DFT results

formula, space group, theory, remark, compression modulus [GPa]
tetragonal AlTlCu₂Se₄, I4̄2m, SevenNet-0 (machine-learned potential), -, 52
tetragonal CdAgAsS₄, I4̄, DFT (r2SCAN), -, 31
cubic Al₄ZrTa, F4̄3m, PET-OMAD-S (machine-learned potential), -, 123
hexagonal AuMgSb, P6₃mc, DFT (r2SCAN), -, 63
Cu3Cd2AsO6, C2/m, MACE-MPA-0 (machine-learned potential), -, 106
MgAg2F12, P-4m2, SevenNet-l3i5+D3(BJ) (machine-learned potential), doubtful: it relaxed to a cell whose proportions differ from the given one's by over 8%, 14
orthorhombic CuNiPdSb, Pmmm, hybrid DFT (HSE06), -, 146
Ti2Mn2Co2GaAl, P-4m2, DFT (r2SCAN), doubtful, 125
RuAuCu4, Pmmm, PET-OMat-S (machine-learned potential), -, 154
PbSiTeO6, P-6c2, DFT (r2SCAN), -, 127
rhombohedral CsLaSeTe, R3m, PET-OMat-S (machine-learned potential), -, 27
tetragonal Al₄Ni₅Ta, P4/mmm, MACE-MPA-0 (machine-learned potential), -, 176